cubic diamond (C), divacancy, charge +1, spin 1/2, about Cs symmetry, nucleus: C with 3 C at 1.49 to 1.51 Å, 3.1 Å from the atom with the most spin / r2SCAN on HSE06 geometries (remark: may be spin-contaminated) / net spin on the atom (in its Voronoi cell) -0.313 electrons
gas-phase dissociation MoMeF2 → MoF2 + CH3 / CCSD(T)//ωB97X-D3(BJ) (remark: not checked against measurements) / bond dissociation energy at 0 K 2.60 eV
non-crystalline InGaZnO4, In atom (bonded to 6 O; 3.51 Å from the defect) at an O vacancy holding one H (charge -1; as H on metal; the missing O was bonded to 1 In, 1 Ga and 2 Zn; nearest metals Ga at 2.0 Å, In at 2.1 Å, Zn at 2.3 Å, Zn at 2.4 Å and In at 3.6 Å) / LAK on r2SCAN geometries (remark: such values missed their lab check, which had only other elements; a learned potential made the glass; it may ionize in a larger cell; metals trap two of the electrons, and in HSE06 such forms are almost never as stable as charge +1) / quadrupole coupling C_Q of ¹¹⁵In -141 MHz
clean Ru(0001), Si atom (in C8H20N2Si; bonded to 2 N, and to 2 Ru of the surface) of reacted SiH2(NHtBu)2 (split into C8H21N2Si (on Ru) and H (on Ru)), surface concentration Γ = 0.63 nm⁻² / r2SCAN ΔSCF on r2SCAN+rVV10 geometries (remark: not checked against measurements; other products may be lower) / core-level Si 2p3/2 binding-energy shift (relative to Si bonded to 2 H and 2 N in gaseous SiH2(NHtBu)2, after adding the adsorbate-free surface's work function) -1.05 eV / initial-state part of the Si 2p3/2 shift (relative to Si bonded to 2 H and 2 N in gaseous SiH2(NHtBu)2, after adding the adsorbate-free surface's work function) 1.94 eV / final-state (screening) part of the Si 2p3/2 shift (relative to Si bonded to 2 H and 2 N in gaseous SiH2(NHtBu)2, after adding the adsorbate-free surface's work function) -2.99 eV
isolated Li⁰–Ni⁰ atom pair, unrestricted formalism, lowest electronic state obtained / scalar-relativistic r2SCAN / expectation value of S² (0.3 Å apart) 0.75 / expectation value of S² (0.35 Å apart) 0.75 / expectation value of S² (0.4 Å apart) 0.75 / expectation value of S² (0.45 Å apart) 0.75 / expectation value of S² (0.5 Å apart) 0.75 / expectation value of S² (0.6 Å apart) 0.75
Pt-Al compound Pt2Al3 (space group P-3m1), native Al interstitial / RPBE (remark: not checked against measurements) / effective formation energy (stoichiometric crystal at 300 °C) 1.36 eV
(100) surface of HfF4, reaction Hf(acac)2* + F* + Hacac(g) → Hf(acac)3* + HF(g) at a top Hf atom (originally bonded to 6 F), 1.52 nm^2 surface supercell / r2SCAN+rVV10 (remark: not checked against measurements; a state may be metastable) / reaction energy of the ligand's uptake 0.54 eV
initially clean AlN(10-10) after adsorption of 2.2 F atoms per nm², reaction 1/2 F2(g) → F(surface), 0.93 nm^2 surface supercell / r2SCAN+rVV10 (remark: not checked against measurements) / mean reaction energy (from zero up to this coverage) -4.07 eV
an O vacancy near the interface of amorphous SiO2 on amorphous InGaZnO4, 5.5 Å into the amorphous SiO2 from interface 1, total charge +1, reaction: among the atoms of Si-H-Si, a step that breaks O-Si and Si-H and forms In-O, O-H and Si-Si / r2SCAN + harmonic transition-state theory (remark: one path at one site in one model; a more direct path may be much lower; only H's modes are counted; no tunnelling; not checked against measurements) / kinetic isotope effect on the forward rate, hydrogen over deuterium (at 125 °C) 2.1 / kinetic isotope effect on the forward rate, hydrogen over deuterium (at 400 °C) 1.7 / kinetic isotope effect on the reverse rate, hydrogen over deuterium (at 125 °C) 3.6 / kinetic isotope effect on the reverse rate, hydrogen over deuterium (at 400 °C) 2.3
reaction CpH* → (Cp)* + H* on Si-terminated MnP-type RhSi(011) (axes b < a < c) / r2SCAN+rVV10//rev-vdW-DF2 (remark: not checked against measurements) / reaction energy (each species adsorbed separately) 0.51 eV
the Σ19 (116)[1-10] symmetric tilt grain boundary in fcc Ir / r2SCAN (remark: may include another fault beside the boundary; may depend on the cell's size) / shortest Ir-Ir distance 2.58 Å
W (space group Pm-3n), interstitial O, 1 bar O2 atmosphere, in the absence of compound formation / RPBE on rescaled r2SCAN geometries (remark: the same calculation in r2SCAN missed its lab check on heats of solution) / log10 of the solubility in O atoms per host atom (100 °C) -6.8 / log10 of the solubility in O atoms per host atom (400 °C) -6.0 / log10 of the solubility in O atoms per host atom (800 °C) -5.6
polar orthorhombic (Pca21) Hf0.5Zr0.5O2 with Ce on 25% of the cation sites, 0 GPa, Hf12Zr12Ce8O64 quasirandom supercell, single configuration, single domain, 1-axis on the long axis, 3-axis on the polarization vector as defined from cubic fluorite / r2SCAN (remark: not checked against measurements; functionals disagree widely) / piezoelectric constant e33 -1.07 C/m²
HCl adsorbed on the Al/Co termination of CoAl(110) / r2SCAN+rVV10//rev-vdW-DF2 (remark: the same calculation in rev-vdW-DF2 missed its lab check on binding energies; the slab's lower magnetic state isn't used) / harmonic free energy of adsorption at 10 Pa (200 °C) 0.68 eV / harmonic free energy of adsorption at 10 Pa (300 °C) 0.87 eV / harmonic free energy of adsorption at 10 Pa (400 °C) 1.06 eV
reaction Ru(CH3NC(CH3)NCH2)(Me-amd)* → Ru(Me-amd)* + CH3NC(CH3)NCH2* on Ru/Si-terminated CsCl-type RuSi(110), Me-amd: N,N'-dimethylacetamidinate / r2SCAN+rVV10//rev-vdW-DF2 (remark: the same calculation in rev-vdW-DF2 missed its lab check; no saddle, and the path may rise further) / energy of the proposed path's top above the adsorbed reactant 1.03 eV
Re on Mo's site beside a vacancy of S in free-standing monolayer 2H-MoS2 / r2SCAN+rVV10 / most stable charge with Fermi level in mid gap 0.00 e
SiO⁺ formation from gas-phase SiOBr (e⁻ + SiOBr → SiO⁺ + Br + 2e⁻) / r2SCAN-D4//ωB97X-D3(BJ) (remark: not checked against measurements) / thermochemical threshold energy at 0 K 12.95 eV
reaction MoH(Cp)* → MoH* + (Cp)* on Mo(110) / harmonic transition-state theory on rev-vdW-DF2 (remark: this method missed its lab check on barriers) / log10 of the forward rate constant in s⁻¹ (200 °C) 8.4 / log10 of the forward rate constant in s⁻¹ (300 °C) 9.2 / log10 of the forward rate constant in s⁻¹ (400 °C) 9.8 / log10 of the backward rate constant in s⁻¹ (300 °C, per site at unit coverages) 11.0
Sc-substituted wurtzite GaN (25% cation-site substitution), fully relaxed Ga36Sc12N48 supercell, one special quasi-random structure / HSE06 (remark: not checked against measurements) / electromechanical coupling kt² 6.7 %
non-crystalline Ga2O3, O atom (neighbours Ga at 1.86 Å (which has 5 O), Ga at 1.89 Å (4 O), Ga at 1.91 Å (5 O); 2.31 Å from the defect) at an O vacancy (charge +2; the missing O was bonded to 4 Ga; nearest metals Ga at 1.9 Å, Ga at 2.1 Å, Ga at 2.4 Å, Ga at 2.6 Å and Ga at 3.1 Å) / LAK ΔSCF on r2SCAN geometries (remark: not checked against measurements; a learned potential made the glass; without the cell's charged background, about 0.2 eV higher per unit of positive charge) / core-level O 1s binding-energy shift (relative to its element's mean in the defect-free film) 0.40 eV
anatase-phase TiO2 in which 1 Al and 1 V replace Ti atoms in a cell of 16 formula units, most stable ordering identified (P1), optimized at zero stress, undistorted anatase axes labeled so that a ≤ b, single-domain state at 0 K and fixed strain / PBEsol (remark: the same calculation in r2SCAN+rVV10 missed its lab check; the cell is polar, so this may be a frozen ferroelectric's response) / lowest principal static permittivity 29.5 / middle principal static permittivity 51.6 / highest principal static permittivity 56.6
HF2⁻-induced rupture of the Si–Cl bond of SiCl(OH)2-Cl in aqueous media, plus 3 explicit H2O, etchant conc. 1 M, proceeding associatively / PBE0-D3(BJ)/SMD//B3LYP-D4 (remark: this method missed its lab check) / Gibbs energy barrier at 25 °C (largest rise from the reactants or any minimum reached first) 39.0 kJ/mol / log10 of the Eyring rate per bond in s⁻¹ (25 °C, 1 mol/L of etchant) 6.0
polar orthorhombic (Pca21) Hf0.5Zr0.5O2 with Nb on 6.25% of the cation sites and N on 3.12% of the anion sites, zero stress, single Hf15Zr15Nb2O62N2 SQS cell, homogeneous polarization switching with polar and spacer layers interchanged / r2SCAN+rVV10 / mean travel of the anions relative to the cations 0.573 Å / effective charge of an anion over its travel -1.99 e
gas-phase EI fragmentation pathway TaO(OH)2 + e⁻ → [TaO(OH)]⁺ + OH + 2e⁻ / CCSD(T)//ωB97X-D3(BJ) (remark: not checked against measurements) / thermochemical threshold energy at 0 K 13.10 eV
Al2Lu (space group Fd-3m), off-center Cl on Al's site / r2SCAN / relaxation volume (192-site supercell) 10.0 Å³ / distance from the defect atom to the nearest Al atom 2.45 Å / displacement of the Cl defect atom from the center of its site 0.93 Å
molybdenum silicide MoSi2 (space group I4/mmm), substitutional Ge impurity at the Si site / PBEsol on r2SCAN geometries (remark: not checked against measurements; may not be converged with the cell's size) / solution energy (against bulk Ge and bulk Si) 0.67 eV
O in place of one Si atom 5.1 Å below the Si-terminated C49-TiSi2(021) surface, axes a < c < b, O relaxes off the site / rev-vdW-DF2 (remark: the real surface would probably be partly covered by its own adatoms) / height of O above the clean surface's top atoms -4.35 Å / displacement of O from the lattice site 0.98 Å / distance from O to the nearest Si 1.82 Å / distance from O to the nearest Ti 2.05 Å / Bader charge of O -1.55 e / largest displacement of a host atom 0.28 Å
tungsten silicide WSi2 (space group I4/mmm), substitutional Co on the W site at a stacking fault on the (110) plane, fault vector 1/4[1-11] / r2SCAN / magnetic moment of Co (far from the fault) 1.33 μB
glassy Si2N2O, one H2 molecule / transition-state theory on PBE0-D3(BJ) on r2SCAN+rVV10 geometries (remark: not checked against measurements; a learned potential made the glass; uncertain by an order of magnitude or more; a real film may be far more permeable) / log10 of the permeability in mol/(m s Pa) (dilute gas, 25 °C, median over 5 cells) -33.5 / log10 of the permeability in mol/(m s Pa) (dilute gas, 200 °C, median over 5 cells) -26.1 / log10 of the permeability in mol/(m s Pa) (dilute gas, 400 °C, median over 5 cells) -22.4 / log10 of the permeability in mol/(m s Pa) (dilute gas, 900 °C, median over 5 cells) -18.6
loss of F⁺ from gas-phase TiF3(NH2)⁺ leaving neutral TiF2(NH2) / ωB97M-V//ωB97X-D3(BJ) (remark: not checked against measurements) / dissociation energy at 0 K 12.93 eV
β-Si3N4 (space group P6_3/m), substitutional Ir impurity at the Si site, N↑ − N↓ equivalent to 2 μB at q = -1 and 1 μB at q = -2 / DD-r2SCAN (remark: the spin is unsure; other motions may carry the capture; such barriers missed their lab check, and real ones can be far lower) / Marcus capture barrier (electron capture at charge -1) 0.73 eV
(21-31) twin boundary in MoP with the WC structure / PBEsol (remark: not checked against measurements) / work of separation 3.63 J/m²